Simulation summary

formula  space group  functional  ΔE_f [eV atom⁻¹]
ZrPa4Sr7F44  P1  DFT (r2SCAN)  -3.7